{"formula": "Al1 As3 Ga1 In1", "sg": "P3m1", "xc": "PBEsol", "volume [Å³ per atom]": 25}
{"formula": "MnP-type PdSi", "sg": "Pnma", "xc": "r2SCAN+rVV10", "density of states within about 0.4 eV of the Fermi level [states/eV per atom]": 0.245}